Task: estimate the r2SCAN meta-GGA result for cubic intermetallic LiMn2Al (F-43m, cubic).
Answer: largest atomic moment 3.73 μB, magnetisation 0.03 T, size of the spin polarisation at Fermi level 17 % and lead of parallel spins over the best other order -399 meV per magnetic atom

Task: estimate the r2SCAN meta-GGA result for triclinic nickel molybdenum oxide (NiMoO3) (P-1, triclinic).
Answer: largest atomic moment 1.55 μB, magnetisation 0.00 T and lead of parallel spins over the best other order -27 meV per magnetic atom

Q: What does r²SCAN+U give for perovskite MnVO3?
A: The largest atomic moment is 4.14 μB, the magnetisation is 0.00 T and the lead of parallel spins over the best other order is -10 meV per magnetic atom.

Q: What does r2SCAN meta-GGA give for tetragonal intermetallic Co2PdZn2 (P41212, tetragonal)?
A: The largest atomic moment is 1.81 μB, the magnetisation is 0.61 T, the size of the spin polarisation at Fermi level is 45 % and the lead of parallel spins over the best other order is 25 meV per magnetic atom.

Q: What does r2SCAN meta-GGA give for BaMoO3 (P63/mmc)?
A: The largest atomic moment is 0.69 μB, the magnetisation is 0.00 T and the size of the spin polarisation at Fermi level is 0.00 %.

Q: What does r2SCAN meta-GGA give for tetragonal SrMgMn2O3Te (I4mm, tetragonal)?
A: The largest atomic moment is 3.87 μB, the magnetisation is 0.00 T and the lead of parallel spins over the best other order is -143.8 meV per magnetic atom.

Task: estimate the r²SCAN+U+rVV10 result for monoclinic K2MnBr4Cl2 (C2/m, monoclinic).
Answer: largest atomic moment 3.35 μB, magnetisation 0.00 T and lead of parallel spins over the best other order -4 meV per magnetic atom

Task: estimate the r²SCAN+rVV10 result for monoclinic NiAs2S4 (P21/m, monoclinic).
Answer: largest atomic moment 1.34 μB, magnetisation 0.00 T and lead of parallel spins over the best other order -36 meV per magnetic atom

Task: estimate the r²SCAN+rVV10 result for trigonal magnesium titanium telluride (MgTiTe) (P3, trigonal).
Answer: largest atomic moment 1.13 μB, magnetisation 0.01 T, size of the spin polarisation at Fermi level 35 % and lead of parallel spins over the best other order -64 meV per magnetic atom

Task: estimate the r2SCAN meta-GGA result for orthorhombic tantalum chromium carbide (TaCrC) (Pmmn, orthorhombic).
Answer: largest atomic moment 2.93 μB, magnetisation 0.00 T and size of the spin polarisation at Fermi level 0.00 %

Q: What does r²SCAN+U give for RbCuCoO2 (P-421m)?
A: The largest atomic moment is 2.50 μB, the magnetisation is 0.00 T and the lead of parallel spins over the best other order is -22 meV per magnetic atom.

Task: estimate the r²SCAN+rVV10 result for rhombohedral iron scandium tantalum sulfide (FeSc2TaS6) (R3, rhombohedral).
Answer: largest atomic moment 3.08 μB, magnetisation 0.18 T, size of the spin polarisation at Fermi level 79 % and lead of parallel spins over the best other order 7 meV per magnetic atom

Task: estimate the r2SCAN meta-GGA result for tetragonal intermetallic MnAl2Sn (P4/mmm, tetragonal).
Answer: largest atomic moment 3.96 μB, magnetisation 0.63 T, size of the spin polarisation at Fermi level 17 % and lead of parallel spins over the best other order 24 meV per magnetic atom

Q: What does r²SCAN+U give for tetragonal lead vanadium oxide (PbV4O9) (P4/n, tetragonal)?
A: The largest atomic moment is 0.70 μB, the magnetisation is 0.00 T and the lead of parallel spins over the best other order is -2 meV per magnetic atom.

Task: estimate the r2SCAN meta-GGA result for TiNb (Pm-3m).
Answer: largest atomic moment 0.92 μB, magnetisation 0.00 T, size of the spin polarisation at Fermi level 0.00 % and lead of parallel spins over the best other order -38.4 meV per magnetic atom

Q: What does r²SCAN+rVV10 give for hexagonal calcium chromium antimonide (CaCrSb) (P-62m, hexagonal)?
A: The largest atomic moment is 3.95 μB, the magnetisation is 0.00 T and the lead of parallel spins over the best other order is -189 meV per magnetic atom.

Q: What does r2SCAN meta-GGA give for YCrRu (Imma)?
A: The largest atomic moment is 2.96 μB, the magnetisation is 0.08 T, the size of the spin polarisation at Fermi level is 10 % and the lead of parallel spins over the best other order is -240 meV per magnetic atom.

Q: What does r²SCAN+rVV10 give for monoclinic copper mercury aluminum oxide (CuHg3AlO5) (P21, monoclinic)?
A: The largest atomic moment is 0.61 μB, the magnetisation is 0.00 T and the lead of parallel spins over the best other order is -21 meV per magnetic atom.

Q: What does r²SCAN+U+rVV10 give for orthorhombic FeGeF7 (C2221, orthorhombic)?
A: The largest atomic moment is 4.08 μB, the magnetisation is 0.00 T and the lead of parallel spins over the best other order is -85 meV per magnetic atom.

Q: What does r2SCAN meta-GGA give for cubic iron aluminum boride (Fe21Al2B6) (Fm-3m, cubic)?
A: The largest atomic moment is 3.05 μB, the magnetisation is 1.91 T, the size of the spin polarisation at Fermi level is 28 % and the lead of parallel spins over the best other order is 47 meV per magnetic atom.

Task: estimate the r2SCAN meta-GGA result for tetragonal intermetallic Co2RhPd2 (I4/mmm, tetragonal).
Answer: largest atomic moment 2.27 μB, magnetisation 1.03 T, size of the spin polarisation at Fermi level 63 % and lead of parallel spins over the best other order 24 meV per magnetic atom

Q: What does r2SCAN meta-GGA give for Ti3B (Pnma)?
A: The largest atomic moment is 0.33 μB, the magnetisation is 0.00 T, the size of the spin polarisation at Fermi level is 0.00 % and the lead of parallel spins over the best other order is -4 meV per magnetic atom.

Task: estimate the r2SCAN meta-GGA result for SrCrSnAs2 (Pbcm) (remark: the magnetic order is undecided).
Answer: largest atomic moment 3.06 μB, magnetisation 0.00 T, size of the spin polarisation at Fermi level 0.00 % and lead of parallel spins over the best other order -1 meV per magnetic atom

Q: What does r2SCAN meta-GGA give for AlOsO4 (I41md)?
A: The largest atomic moment is 1.20 μB, the magnetisation is 0.00 T and the lead of parallel spins over the best other order is -162 meV per magnetic atom.

Task: estimate the r²SCAN+U result for rhombohedral iron molybdenum oxide (FeMoO3) (R-3, rhombohedral).
Answer: largest atomic moment 3.90 μB, magnetisation 0.00 T and lead of parallel spins over the best other order -289 meV per magnetic atom

Q: What does r²SCAN+U+rVV10 give for triclinic chromium tungsten fluoride (CrWF7) (P-1, triclinic)?
A: The largest atomic moment is 2.39 μB, the magnetisation is 0.00 T and the lead of parallel spins over the best other order is -7 meV per magnetic atom.

Q: What does r²SCAN+U give for CaFe2O3 (Pmmn)?
A: The largest atomic moment is 3.35 μB, the magnetisation is 0.00 T and the lead of parallel spins over the best other order is -41 meV per magnetic atom.

Q: What does r2SCAN meta-GGA give for BaFe2S4 (P4/nbm) (remark: the magnetic order is undecided)?
A: The largest atomic moment is 3.34 μB and the magnetisation is 0.00 T.

Q: What does r2SCAN meta-GGA give for trigonal Sr4FeCuZn2Ge4 (P3m1, trigonal)?
A: The largest atomic moment is 3.01 μB, the magnetisation is 0.00 T, the size of the spin polarisation at Fermi level is 0.00 % and the lead of parallel spins over the best other order is -129 meV per magnetic atom.

Task: estimate the r2SCAN meta-GGA result for SrRuO5 (P21/c) (remark: the magnetic order is undecided).
Answer: largest atomic moment 0.76 μB, magnetisation 0.11 T and lead of parallel spins over the best other order -1 meV per magnetic atom

Q: What does r²SCAN+U give for monoclinic manganese oxide (MnO) (P21/c, monoclinic)?
A: The largest atomic moment is 3.99 μB, the magnetisation is 0.00 T and the lead of parallel spins over the best other order is -125.6 meV per magnetic atom.
Experimentally, MnO (Fm-3m) has an ordered moment of 5 μB (for Mn, neutron diffraction).

Task: estimate the r²SCAN+U result for monoclinic gallium vanadium oxide (GaV2O4) (Cm, monoclinic).
Answer: largest atomic moment 1.85 μB, magnetisation 0.00 T and lead of parallel spins over the best other order -155 meV per magnetic atom